Crystal & Symmetry & System & Functional & Remark & Result \\
\hline
4H-SiC & P6₃mc & complex of a vanadium dopant on a Si site and an interstitial F atom, 4H polytype, charge -2, spin 1, on the hexagonal site of Si, about Cs symmetry, nucleus: C with 3 Si at 1.81 to 1.88 Å and 1 V at 2.08 Å, 2.08 Å from the atom with the most spin, mean of 3 alike & HSE06 & - & A_iso(¹³C) -12.1 MHz; ¹³C anisotropic hyperfine parameter b (A∥ = a + 2b) -0.15 MHz; spin density integrated over the atom's Voronoi cell -0.013 electrons; N_s↑ − N_s↓ in the atom's PAW sphere -0.004 electrons; p-projected spin magnetization within the atom's PAW sphere -0.023 electrons \\
C & Fd-3m & substitutional Ti (Ti_C), charge +1, spin 1/2, about C1 symmetry, nucleus: C with 4 C at 1.52 to 1.55 Å, 3.86 Å from the atom with the most spin, the lower in isotropic coupling's size of 2 such & r2SCAN on HSE06 geometries & in a test radical the isotropic part was over 25% off the all-electron value & A_iso(¹³C) 11.6 MHz; ¹³C anisotropic hyperfine parameter b (A∥ = a + 2b) 3.42 MHz \\